Simulation summary

Within r2SCAN+rVV10, antipolar o-ZrO2 (Pbca) with 18.8% Sb cation substitution compensated by 4.69% vacancies on the O sublattice (fully relaxed, single Zr26Sb6O61 SQS) (remark: a more distorted form of the stress-free antipolar phase is lower) is found to have an effective coordination of Sb atoms of 4.3, a mean interatomic distance from Sb to its bonded neighbors of 2.129 angstrom, an effective coordination of Zr atoms of 6.6, a mean interatomic distance from Zr to its bonded neighbors of 2.146 angstrom, an effective coordination of O atoms of 3.3 and a mean interatomic distance from O to its bonded neighbors of 2.143 angstrom.
Within r2SCAN+rVV10, Sb-doped m-HfO2 (P21/c), 18.8 cat% Sb, with 4.69% compensating O vacancies (fully relaxed, single Hf26Sb6O61 SQS) is found to have an effective coordination of Sb atoms of 4.0, a mean interatomic distance from Sb to its bonded neighbors of 2.088 angstrom, an effective coordination of Hf atoms of 6.5, a mean interatomic distance from Hf to its bonded neighbors of 2.120 angstrom, an effective coordination of O atoms of 3.2 and a mean interatomic distance from O to its bonded neighbors of 2.119 angstrom.
Within r2SCAN+rVV10, polar Pca2₁ ZrO2 containing Sb on 6.25% of cation sites together with compensating O-site vacancies on 1.56% of O sites (fully relaxed, single Zr30Sb2O63 SQS) is found to have an effective coordination of Sb atoms of 4.9, a mean interatomic distance from Sb to its bonded neighbors of 2.164 angstrom, an effective coordination of Zr atoms of 6.6, a mean interatomic distance from Zr to its bonded neighbors of 2.144 angstrom, an effective coordination of O atoms of 3.4 and a mean interatomic distance from O to its bonded neighbors of 2.144 angstrom.
Within r2SCAN+rVV10, rutile TiO2 codoped with 1 Sc_Ti and 1 Sb_Ti per 8 f.u. (space group C2/m, lowest-energy configuration sampled, fully relaxed at zero pressure) (remark: not checked against measurements) is found to have a Sb-site ECoN of 6, a max. Sb displacement from ideal site of 0.00 angstrom, a ⟨Sc–X⟩ bond length of 2.072 angstrom, a d_min of Sc bonds of 2.052 angstrom, a Sc-site ECoN of 6 and a max. Sc displacement from ideal site of 0.00 angstrom.
Within r2SCAN+rVV10, t-Hf0.5Zr0.5O2:Sb (P42/nmc) with 18.8% Sb on the cation sublattice and 4.69% charge-compensating V_O on the O sublattice (fully relaxed, single Hf13Zr13Sb6O61 SQS) (remark: the tetragonal cell is distorted, and is tetragonal only on average) is found to have an effective coordination of Sb atoms of 4.3, a mean interatomic distance from Sb to its bonded neighbors of 2.122 angstrom, an effective coordination of Hf atoms of 6.5, a mean interatomic distance from Hf to its bonded neighbors of 2.128 angstrom, an effective coordination of Zr atoms of 6.4 and a mean interatomic distance from Zr to its bonded neighbors of 2.144 angstrom.